Simulation summary

crystal; case; method; remark; coverage-induced change in adsorption energy from the clean surface (positive if weaker) [eV]
atomic I adsorbed on Ru(0001) precovered with 1.9 (MeCp) per nm²; 1.59 nm² cell; RPBE//rev-vdW-DF2; "the same calculation in rev-vdW-DF2 missed its lab check on clean surfaces; the clean surface's cell may differ in width"; 0.11
TaI₅/Si-terminated TaSi₂(10-12) with an I precoverage of 6.5 nm⁻²; cell cross-section 1.53 nm^2; r2SCAN+rVV10//rev-vdW-DF2; "the same calculation in rev-vdW-DF2 missed its lab check on clean surfaces; the surface itself rearranges; an adsorbed state may be short-lived; it may split as it lands; the search may have missed a lower arrangement of the layer; the clean surface was searched harder than the layer; it binds differently on the clean surface"; 2.10
adsorbed Si₂H₆ on the Si-terminated (10-12) surface of NbSi₂ at a preadsorbed Si coverage of 13.7 atoms nm⁻²; cell cross-section 1.53 nm^2; r2SCAN+rVV10//rev-vdW-DF2; "the same calculation in rev-vdW-DF2 missed its lab check on clean surfaces; an adsorbed state may be short-lived; it may split as it lands; the layer has a lower arrangement that the search missed; it binds differently on the clean surface"; 0.58
N2H4 adsorbed on Ir(111) precovered with 1.9 acac per nm²; 1.61 nm² cell, acac: acetylacetonate; optB88-vdW//rev-vdW-DF2; "the same calculation in rev-vdW-DF2 missed its lab check on clean surfaces; the clean surface's cell may differ in width"; 0.04
NiCp(NO) adsorbed on Al/Ni-terminated NiAl(110) precovered with 22.4 Ni per nm²; cell cross-section 0.94 nm^2; rev-vdW-DF2; "this method missed its lab check on clean surfaces; the surface itself rearranges; the layer rearranges into a higher form than its reference, and a lower one may exist; an adsorbed state may be short-lived; it binds differently on the clean surface"; -1.41
Co(CO)3(NO) adsorbed on Co/Si-terminated CoSi(100) precovered with 12.8 H per nm²; 1.17 nm² cell; optB88-vdW//rev-vdW-DF2; "the same calculation in rev-vdW-DF2 missed its lab check on clean surfaces; the layer rearranges into a higher form than its reference, and a lower one may exist; an adsorbed state may be short-lived; it may split as it lands; a pose with a barely broken bond is lower"; 1.28
Al(CH₃)₃/Al-terminated RuAl(100) with an F precoverage of 13.0 nm⁻²; cell cross-section 1.07 nm^2; r2SCAN+rVV10//rev-vdW-DF2; "the same calculation in rev-vdW-DF2 missed its lab check on clean surfaces; the surface itself rearranges; the layer rearranges into a higher form than its reference, and a lower one may exist; it binds differently on the clean surface"; 0.37
MoO₂Br on O-precovered Mo(110) (10.7 O/nm²); cell cross-section 1.12 nm^2; RPBE//rev-vdW-DF2; "the same calculation in rev-vdW-DF2 missed its lab check on clean surfaces; the layer rearranges into a higher form than its reference, and a lower one may exist; an adsorbed state may be short-lived; the layer has a lower arrangement that the search missed"; 1.85
ScCp2Cl adsorbed on Al/Sc-terminated Al3Sc(111) precovered with 10.3 Sc per nm²; cell cross-section 2.03 nm^2; rev-vdW-DF2; "this method missed its lab check on clean surfaces; the program warned about an electronic state; an adsorbed state may be short-lived; it may split as it lands; it binds differently on the clean surface"; -1.91
Si₂H₆(ads) on Mo₃Si(110) (Si-term., 3.7 PF₃/nm² preadsorbed); cell cross-section 1.35 nm^2; RPBE//rev-vdW-DF2; "the same calculation in rev-vdW-DF2 missed its lab check on clean surfaces; the layer rearranges into a higher form than its reference, and a lower one may exist; an adsorbate has partly split"; 1.10
SiH₃SiHSiH₃ on IrSi(011) (axes b < a < c), Si termination, precovered with 7.6 Si per nm²; cell cross-section 1.57 nm^2; optB88-vdW//rev-vdW-DF2; "the same calculation in rev-vdW-DF2 missed its lab check on clean surfaces; an adsorbate has partly split; an adsorbed state may be short-lived"; 0.87
atomic O adsorbed on Rh(211) precovered with 7.9 O per nm²; 1.78 nm² cell; RPBE//rev-vdW-DF2; "the same calculation in rev-vdW-DF2 missed its lab check on clean surfaces; the layer rearranges into a higher form than its reference, and a lower one may exist; the clean surface's cell may differ in width"; 1.05
Co(CO)₃(NO) adsorbate on the CoAl(110) slab with mixed Al–Co termination and a pre-existing H adlayer of 4.4 atoms/nm²; cell cross-section 0.91 nm^2; rev-vdW-DF2; "this method missed its lab check on clean surfaces; an adsorbed state may be short-lived"; 0.02
Al(C₂H₅)₃ adsorption on Al-terminated θ-phase CuAl₂(001) bearing 2.2 preadsorbed 1,1,1,5,5,5-hexafluoroacetylacetonate ligands per nm²; 1.83 nm² cell, hfac: hexafluoroacetylacetonate; optB88-vdW//rev-vdW-DF2; "the same calculation in rev-vdW-DF2 missed its lab check on clean surfaces; the layer rearranges into a lower form than its reference; the search may have missed a lower arrangement of the layer; the clean surface's cell may differ in width; it binds differently on the clean surface"; 0.31
Al(C₂H₅)₃ adsorbate on the RhAl(110) slab with mixed Al–Rh termination and a pre-existing F adlayer of 9.9 atoms/nm²; cell cross-section 1.01 nm^2; optB88-vdW//rev-vdW-DF2; "the same calculation in rev-vdW-DF2 missed its lab check on clean surfaces; the surface itself rearranges; the layer rearranges into a lower form than its reference; it may split as it lands; the layer has a lower arrangement that the search missed; the search may have missed a lower arrangement of the layer; may include a further rebuilding of the surface; it binds differently on the clean surface"; -0.70
AlH(CH₃) adsorbate on the IrAl(110) slab with mixed Al–Ir termination and a pre-existing Cl adlayer of 7.8 atoms/nm²; cell cross-section 1.02 nm^2; optB88-vdW//rev-vdW-DF2; "the same calculation in rev-vdW-DF2 missed its lab check on clean surfaces; the layer rearranges into a higher form than its reference, and a lower one may exist; a bond is so stretched that an adsorbate may be little more than its pieces"; 0.21